DFT results

According to r²SCAN+rVV10, tetragonal Sr5PoSe4 (I4/m, no. 87) has a hole eff. mass (ab plane) of 0.81 m₀ and a hole effective mass along the c axis of 0.87 m₀.

At the r²SCAN+rVV10 level, rhombohedral CsLuSe2 (R-3m, no. 166) shows a hole eff. mass (ab plane) of 0.48 m₀ and a hole effective mass along the c axis of 4.1 m₀.

At the DFT (r2SCAN) level, monoclinic AgBiMoO5 (C2/c, no. 15) shows a hole effective mass along the c axis of 0.16 m₀, a mh* (⊥ bc plane) of 12 m₀ and a m*h,b of 36 m₀.

At the r²SCAN+rVV10 level, monoclinic C3H6BiN9O (P21/c, no. 14) shows a m*h,b of 2.4 m₀, a hole effective mass at 3° from the normal to the ab plane of 3.5 m₀ and a hole effective mass mh* at 3° from [100] of 34 m₀.

At the DFT (r2SCAN) level, triclinic Hf2ON2 (P1, no. 1) shows a hole mass along an axis tilted 15° from [101] of 0.83 m₀, a hole mass along an axis tilted 19° from [011] of 2.4 m₀ and a hole mass along an axis tilted 12° from [110] of 6.2 m₀.

According to r²SCAN+rVV10, monoclinic C7H7LiO4 (P21/c, no. 14) has a m*h,b of 6.1 m₀ and a hole mass along an axis tilted 13° from [10−1] of 45 m₀.

According to r²SCAN+rVV10, Fr2S3 (Cmc21) has a hole effective mass along the c axis of 4.8 m₀, a hole effective mass along the a axis of 6.2 m₀ and a m*h,b of 16 m₀.

According to r²SCAN+rVV10, Ag2SnTe2 (Pm) has a hole effective mass along the a axis of 0.25 m₀, a m*h,b of 0.32 m₀ and a mh* (⊥ ab plane) of 0.58 m₀.